Computed values

Sn2SeSTe2 (Pm)
functional: r2SCAN+rVV10
ρ_calc: 5.790 g/cm³
mean nearest-neighbour distance: 2.743 Å
avg. distance from S to its 3 NNs: 2.618 Å
avg. distance from Se to its 3 NNs: 2.720 Å

RhNi3Ag2 (P1)
functional: PBEsol
ρ_calc: 10.46 g/cm³

La2BiSbO8 (C2)
functional: HSE06
ρ_calc: 7.130 g/cm³
mean nearest-neighbour distance: 2.061 Å
lattice constant a: 7.288 Å
unit cell dimension b: 11.46 Å
c-axis length: 5.201 Å
angle between the a and c axes of the conventional cell: 127.8 deg

RbCdSbBr2Cl4 (C2)
functional: r2SCAN
ρ_calc: 3.342 g/cm³
mean nearest-neighbour distance: 2.739 Å
lattice constant a: 7.130 Å
unit cell dimension b: 11.87 Å
c-axis length: 7.306 Å
angle between the a and c axes of the conventional cell: 93.40 deg

SbInO3 (R3c)
functional: r2SCAN
ρ_calc: 5.984 g/cm³
mean nearest-neighbour distance: 2.020 Å
lattice constant a: 5.965 Å
c-axis length: 15.38 Å
avg. distance from Sb to its 6 NNs: 2.561 Å

Sr2Ca2MgZn3 (Fmmm)
functional: r2SCAN
ρ_calc: 3.476 g/cm³
mean nearest-neighbour distance: 3.291 Å
lattice constant a: 10.86 Å
unit cell dimension b: 10.87 Å
c-axis length: 15.39 Å
avg. distance from Sr to its 14 NNs: 3.553 Å

Zr2Ti4TaMoGe4 (I4mm)
functional: r2SCAN
ρ_calc: 7.727 g/cm³
mean nearest-neighbour distance: 2.668 Å
lattice constant a: 5.237 Å
c-axis length: 14.75 Å
avg. distance from Ta to its 5 NNs: 2.734 Å
avg. distance from Mo to its 5 NNs: 2.732 Å

TiWMo4Cr2C8 (Fmm2)
functional: PBEsol
ρ_calc: 8.713 g/cm³
mean nearest-neighbour distance: 2.112 Å
lattice constant a: 5.727 Å
unit cell dimension b: 11.02 Å
c-axis length: 9.853 Å
avg. distance from W to its 6 NNs: 2.191 Å

Y4Ru4Ga (C2/m)
functional: r2SCAN
ρ_calc: 7.175 g/cm³
mean nearest-neighbour distance: 2.655 Å
lattice constant a: 10.21 Å
unit cell dimension b: 4.306 Å
c-axis length: 9.260 Å
angle between the a and c axes of the conventional cell: 109.4 deg

scheelite SrWO4 (I41/a)
functional: r2SCAN
remark: doubtful: two programs disagree under PBEsol
ρ_calc: 6.292 g/cm³
measured: density = 6.372 g/cm³ (tetragonal, X-ray)

Ba6SeS4 (C2/m)
functional: r2SCAN
ρ_calc: 4.210 g/cm³
mean nearest-neighbour distance: 3.203 Å
lattice constant a: 7.913 Å
unit cell dimension b: 13.76 Å
c-axis length: 7.914 Å
angle between the a and c axes of the conventional cell: 109.3 deg

Ni4AgPdSn8 (C2/m)
functional: r2SCAN
ρ_calc: 8.542 g/cm³
mean nearest-neighbour distance: 2.615 Å
lattice constant a: 17.98 Å
angle between the a and c axes of the conventional cell: 97.59 deg
avg. distance from Ag to its 8 NNs: 2.821 Å
avg. distance from Pd to its 8 NNs: 2.763 Å

Si2GeC3 (Cm)
functional: r2SCAN
ρ_calc: 4.209 g/cm³
mean nearest-neighbour distance: 1.897 Å
lattice constant a: 31.17 Å
unit cell dimension b: 3.129 Å
c-axis length: 5.416 Å
angle between the a and c axes of the conventional cell: 100.0 deg

TaMo5Mn2Ru4 (I4mm)
functional: r2SCAN
ρ_calc: 11.34 g/cm³
mean nearest-neighbour distance: 2.624 Å
lattice constant a: 4.061 Å
c-axis length: 20.87 Å
avg. distance from Ta to its 14 NNs: 2.836 Å
avg. distance from Mo to its 14 NNs: 2.848 Å

Hg2Zn3S3Te2 (Cm)
functional: HSE06
ρ_calc: 6.159 g/cm³
mean nearest-neighbour distance: 2.457 Å
lattice constant a: 13.83 Å
unit cell dimension b: 4.162 Å
c-axis length: 10.25 Å
angle between the a and c axes of the conventional cell: 119.9 deg

BaMg (P4/mmm)
functional: PBEsol
ρ_calc: 3.420 g/cm³
mean nearest-neighbour distance: 3.708 Å
shortest interatomic distance: 3.708 Å